single B adatom on clean ZrN(100) by rev-vdW-DF2 (remark: not checked against measurements; the program warned about an electronic state) → adsorption energy relative to the free atom (negative = bound) -5.264 eV
vapor-phase conversion of NbI₅ and SiCl₃ into NbI₄ and SiCl₃I by an abstraction mechanism by ωB97X-D3(BJ) → r(Nb–I) of the reacting bond in the first reactant 2.60 Å, Nb–I Mayer bond order in the first reactant (reacting bond) 1.27, Nb partial charge in the first reactant (Hirshfeld scheme) 0.46 e
(OH + H)/Si(100)-(2×1) (one pair per dimer, all OH on one side of the row, then OH → Cl at 0.8 nm⁻²), recoil ejection of SiCl from the surface, whole SiCl group kicked along the outward surface normal, 3 Si–Si bonds to the surface, group's Si atom 2.10 Å below the topmost atom, 1.18 nm² cell, 0 K by RPBE on r2SCAN geometries (remark: the same calculation in r2SCAN missed its lab check on differences between elements' cohesive energies) → frozen-fragment dissociation energy for loss of neutral SiCl 5.61 eV
rutile TiO₂ codoped with 1 Gd_Ti and 1 F_O per 16 f.u., most stable ordering identified (Cm), optimized at zero stress by DFT-LDA (remark: not checked against measurements; the rutile cell can't hold a distortion that may lower it; 4f levels left out) → calculated energy band gap 1.89 eV
the reaction C2H5* → C2H4* + H* on Mo/Si-terminated tetragonal MoSi2(110) by harmonic transition-state theory on RPBE//rev-vdW-DF2 → log10 of the forward rate constant in s⁻¹ at 200 °C 5.6, log10 of the forward rate constant in s⁻¹ at 300 °C 6.9, log10 of the forward rate constant in s⁻¹ at 400 °C 7.7, log10 of the reverse rate constant in s⁻¹ at 300 °C, per site at unit coverages 7.8
adsorbate-free InAs(110), band of the antisymmetric Si-C stretch of CH3 bonded to Si (mixed with the rock of CH3 bonded to Si; one mode per cell) at the reacting site after the step SiMe3(NMe2) → SiMe3* + NMe2*, in-plane cell area of 1.6 nm² by r2SCAN+rVV10 (remark: the product may have lower forms) → average length of the stretching bonds 1.869 Å, longitudinal Cartesian force constant between the bonded atoms 14.2 eV/Å², assigned motion's contribution to the vibrational band 49 %
I* on Al-terminated NiAl(100) (* = surface-bound atom) by optB88-vdW//rev-vdW-DF2 (remark: the same calculation in rev-vdW-DF2 missed its lab check) → E_ads (negative if bound) -3.34 eV, formation energy with HI(g) and H₂(g) as reference states -2.26 eV
short-circuited TiN(111)/wz-Al₀.₆₇Sc₀.₃₃N(0001)/TiN(111) heterostructure with each electrode terminated by its Ti plane, 8 cation planes thick, ordered alloy with zigzag chains of the rarer cation, rock-salt TiN strained to fit the film, abrupt single-domain model, polarized from bottom to top, with one added H atom in the bottom electrode, one per 55 Å², neutral cell by PBEsol on r2SCAN+rVV10 geometries (remark: not checked against measurements; the electrode is strained by up to 5.6%) → formation energy of the added H, relative to H₂ at 0 K, uncorrected 2.45 eV
Cu₂Al₃ (P3̄m1), free-standing (0001) slab, 2.99 nm thick,, conduction along [112̄0] at 300 K, partitioned by atomic-sphere projection weights, slab of 30 atomic layers cleaved to leave Al 0.95 Å above the underlying Cu plane on each face by r2SCAN meta-GGA (remark: magnetic here, unlike the bulk, perhaps spuriously; another spin state competes) → surface-state fraction G_SS/G of the ballistic conductance (states over 75% localised within 5 Å of the surface) 1 %
reaction MoOCl₄* + Si* → MoOCl₃* + SiCl* on Si-terminated Mo₃Si(110) precovered with 8.9 Si per nm², in-plane cell area 1.35 nm² by harmonic transition-state theory on RPBE//rev-vdW-DF2 (remark: an adsorbed state may be short-lived; it may split as it lands; only an estimate, as no saddle converged; may be too fast, as any rise to the separated fragments isn't counted) → common logarithm of the rate constant of the forward reaction in s⁻¹ per site, at 200 °C and unit coverages 13.0, common logarithm of the rate constant of the forward reaction in s⁻¹ per site, at 300 °C and unit coverages 13.1, common logarithm of the rate constant of the forward reaction in s⁻¹ per site, at 400 °C and unit coverages 13.1
reaction Co(tmeda)Cl2* → Co(CH3N(CH2)CH2CH2N(CH3)CH3)Cl2* + H* on Co/Si-terminated CoSi(100) precovered with 6.4 Cl per nm², 1.56 nm² cell, tmeda: tetramethylethylenediamine by harmonic transition-state theory on rev-vdW-DF2 (remark: this method missed its lab check on clean surfaces' barriers; the barrier may be too low, as DFT didn't follow the whole path; any barrier to entering the layer is left out; may be too fast, as any rise to the separated fragments isn't counted) → log₁₀ of the reaction probability per gas-surface collision at 300 °C, without blocking by the layer -5.9
the reaction Ni(Me-amd)2(g) + 11 AlH(CH3)2(g) → NiAl3(s) + 2 Al(Me-amd)(CH3)2(g) + 6 Al(CH3)3(g) + 11/2 H2(g), Me-amd: N,N'-dimethylacetamidinate by ωB97M(2) with measured sublimation enthalpies and rev-vdW-DF2's formation energy of the solid (remark: the same calculation in ωB97M-V missed its lab check) → change in enthalpy on reaction, ΔH, at 298 K -9.59 eV